First-principles data

ZrSn2 (I41/amd)
functional: MS-PBEl
calculated band gap: 0.00 eV

germanium monoselenide (P63/mmc), at 1 gigapascals
functional: r²SCAN
calculated band gap: 0.00 eV
experimental value: GeSe (orthorhombic distorted rocksalt, Pnma) at ambient pressure: band gap 1.1 eV

Hg4MgS6Zn (Cm)
functional: HSE
calculated band gap: 1.35 eV

Mg2V3O8 (C2/m), +1.5% biaxial strain in the (001) plane
functional: HSE
calculated band gap: 2.01 eV

ZrCo2As2 (P-3m1)
functional: HSE
calculated band gap: 0.00 eV

Bi2P2Ti3Zr (P3m1)
functional: HSE12s
calculated band gap: 0.00 eV

Ag2AuSe2 (C2/m)
functional: HSE
calculated band gap: 0.00 eV

BiSb3As4Se4 (Cm)
functional: r2SCAN+D3(BJ)
calculated band gap: 0.00 eV

O4PbSnSr (Cmcm)
functional: r²SCAN
calculated band gap: 3.29 eV

InAl7N2Sb6 (Pmm2), on the lattice of InAl7N2As6
functional: GGA-PBEsol
calculated band gap: 0.00 eV

CsNaOsO4 (I-4)
functional: HSE
calculated band gap: 2.40 eV

CsPt2Rb3Sb4 (Amm2)
functional: HSEsol
calculated band gap: 1.21 eV

Cu2Mg3P4Zn2 (P-3m1)
functional: r²SCAN
calculated band gap: 0.00 eV

Au3PSe4 (Pmn21)
functional: LDA (VWN)
calculated band gap: 0.00 eV

TaSe5 (Cmcm), -0.5% biaxial strain in the (100) plane
functional: HSE06+D3(BJ)
calculated band gap: 0.00 eV

AsGaInP (I-4m2)
functional: PBEsol0
calculated band gap: 1.56 eV